With PBEsol ΔSCF on r2SCAN+rVV10 geometries, we obtain for an N atom (in F2N; bonded to 2 F, and to C of the surface) of reacted NF3 (split into CH3F2N (with CH3 from the slab, with no bond to the surface) and F (on Si)) on amorphous SiO<sub>2</sub> bearing 4.1 silicon-bound CH<sub>3</sub> groups per square nanometer (coverage 0.69 per nm²) (remark: its lab check passed, but had no case like this; one small patch, and a learned potential made the glass; other products may be lower) a N 1s binding energy (referenced to the vacuum level of the adsorbate-free surface, calibrated to one measured line) of 409.78 eV.